Crystal & Symmetry & Case & Theory & Remark & Surface energy σ [J/m2] \\
\hline
Au$_{4}$Cu$_{2}$Zn$_{3}$ intermetallic & C2/m, #12 & (001) facet, 11.8 Å film & hybrid DFT (HSE06) & doubtful: it includes the strain energy of another functional's geometry & 0.9 \\
InRhO$_{3}$ perovskite & - & (001) facet, 10.5 Å film & DFT (PBEsol) & - & 1.5 \\
V$_{5}$Cr$_{4}$Zn intermetallic & P4/mmm, #123 & (101) facet, 8.6 Å film & MACE-MPA-0 (machine-learned potential) & - & 2.9 \\
strontium nickel oxide (SrNiO$_{3}$) & P6$_{3}$mc, #186 & (10$\bar{1}$0) facet, 4.6 Å film & DFT (PBEsol) & - & 0.7 \\
TiTaAl intermetallic & P6$_{3}$/mmc, #194 & (10$\bar{1}$0) facet, 15.8 Å film & EAM (force field) & - & 1.3 \\
HfPdAu$_{2}$ intermetallic & Pmmn, #59 & (001) facet, 10.0 Å film & DFT (r2SCAN) & - & 1.4 \\
MnCoAlB2 & Amm2 & (010) surface, 8.7 Å film & SevenNet-l3i5 (machine-learned potential) & - & 2.6 \\
Ta3Al2 & P4/mbm & (101) surface, 10.8 Å film & hybrid DFT (HSE06) & doubtful: it includes the strain energy of another functional's geometry & 2.8 \\
tantalum vanadium gallium carbide (TaV$_{3}$Ga$_{2}$C$_{2}$) & P3m1, #156 & (11$\bar{2}$0) facet, 7.4 Å film & DFT (r2SCAN) & - & 2.7 \\
indium aluminum selenide (InAlSe$_{2}$) & C2/c, #15 & (010) facet, 12.1 Å film & DFT (PBEsol) & - & 0.2 \\
PtCu$_{2}$Al intermetallic & I$\bar{4}$m2, #119 & (100) facet, 3.7 Å film & r2SCAN+SOC & doubtful: it includes the strain energy of another functional's geometry & 1.8 \\
RuSn$_{2}$ intermetallic & I4/mcm, #140 & (100) facet, 9.5 Å film & DFT (PBEsol) & - & 1.3 \\
KNCO & R3m, #160 & (11$\bar{2}$0) facet, 10.4 Å film & BLYP & - & 0.2 \\
ScRhCu$_{2}$ intermetallic & I4/mmm, #139 & (100) facet, 7.3 Å film & HSEsol & doubtful: it includes the strain energy of another functional's geometry & 2.0 \\
TiRu2Ni3Al4 & P4mm & (110) surface, 4.2 Å film & DFT (PBEsol) & - & 2.1 \\
BaAg2GaSn & P4/nmm & (100) surface, 11.8 Å film & hybrid DFT (HSE06) & doubtful: it includes the strain energy of another functional's geometry & 0.7 \\
monoclinic ZnAs$_{2}$ & - & (001) facet, 11.7 Å film & HSE12 & doubtful: it includes the strain energy of another functional's geometry & 0.7 \\
TiPo & P6$_{3}$/mmc, #194 & (10$\bar{1}$0) facet, 9.7 Å film & hybrid DFT (HSE06) & doubtful: it includes the strain energy of another functional's geometry & 0.4 \\
Cr3N & P6322 & (11-20) surface, 4.6 Å film & DFT (PBEsol) & doubtful: this method may have relaxed the cell to another structure than the given one & 3.1 \\
cesium ytterbium sulfide (CsYbS$_{2}$) & R$\bar{3}$m, #166 & (11$\bar{2}$0) facet, 7.9 Å film & DFT (r2SCAN) & - & 0.5 \\
Zr$_{2}$Sn intermetallic & P4/nmm, #129 & (100) facet, 10.2 Å film & r2SCAN+rVV10 & - & 2.0 \\
cadmium zinc sulfide (CdZn$_{2}$S$_{3}$) & Imm2, #44 & (100) facet, 3.9 Å film & hybrid DFT (HSE06) & - & 0.3 \\
VNiGe & P21/m & (001) surface, 6.7 Å film & hybrid DFT (HSE06) & doubtful: it includes the strain energy of another functional's geometry & 1.8 \\
Ti$_{5}$InBi$_{2}$ intermetallic & I4/mcm, #140 & (100) facet, 10.6 Å film & SevenNet-0 (machine-learned potential) & - & 1.0 \\
Na$_{3}$Bi intermetallic & P$\bar{3}$c1, #165 & (10$\bar{1}$0) facet, 13.5 Å film & DFT (r2SCAN) & - & 0.4 \\
NaBGeO$_{4}$ & I$\bar{4}$, #82 & (100) facet, 12.1 Å film & vdW-DF-cx & doubtful: it includes the strain energy of another functional's geometry & 1.4 \\
Au$_{4}$Ag intermetallic & C2/m, #12 & (110) facet, 3.4 Å film & DFT (PBEsol) & - & 1.3 \\
PdGa3 & Cmcm & (100) surface, 5.1 Å film & DFT (r2SCAN) & - & 0.9 \\
MoCo8 & I4/mmm & (110) surface, 15.8 Å film & DFT (PBEsol) & - & 3.0 \\
titanium telluride (Ti$_{2}$Te) & I4/mmm, #139 & (101) facet, 13.0 Å film & DFT (r2SCAN) & - & 1.7 \\
lanthanum copper aluminum silicide (La$_{2}$CuAl$_{6}$Si$_{4}$) & R$\bar{3}$m, #166 & (10$\bar{1}$1) facet, 7.2 Å film & HSEsol & doubtful: it includes the strain energy of another functional's geometry & 1.3 \\
zinc blende BeO & - & (110) facet, 10.8 Å film & hybrid DFT (HSE06) & - & 1.5 \\